Calculated properties

Cs$_3$HgF$_6$ [P2$_1$/c, monoclinic]; r2SCAN shifted to the HSE06 gap; refractive index at 589 nm (along b): 1.82; refractive index at 589 nm (at 5° from c): 1.82; refractive index at 589 nm (nearly perpendicular to the bc plane): 1.89
PaCl5 [C2/c]; r2SCAN+rVV10 shifted to the HSE06 gap; refractive index at 589 nm (at 10° from c): 1.96; refractive index at 589 nm (along b): 1.98; refractive index at 589 nm (nearly perpendicular to the bc plane): 1.99
CuV$_3$O$_8$ [P-1, triclinic]; r2SCAN shifted to the HSE06 gap; refractive index at 589 nm (at 38° from a): 2.37; refractive index at 589 nm (at 17° from b): 2.47; refractive index at 589 nm (at 24° from c): 2.66
Al2Po3 [Imm2]; r2SCAN shifted to the HSE06 gap + spin-orbit coupling; refractive index at 589 nm (along a): 3.51; refractive index at 589 nm (along b): 3.68; refractive index at 589 nm (along c): 3.52